Computed values

A surface O atom (bonded to 2 Ta; 1.9 Å below the adsorbate-free surface's top heavy atom) beside the adsorbed product of the step O-H* + O-AlMe(OiPr)* → (O)2Al(OiPr)* + CH4 (earlier: AlMe2(OiPr) monomer binds at O-H and loses Me as CH4) on amorphous Ta2O5 with 4.7 OH groups/nm² (coverage 0.79 per nm²) was studied in r2SCAN+rVV10 (remark: one small patch, and a learned potential made the glass; the surface is metastable, as it has a lower form; the product may have lower forms), where its shortest bond length O-Ta equals 1.90 Å and its longest bond length O-Ta equals 2.00 Å.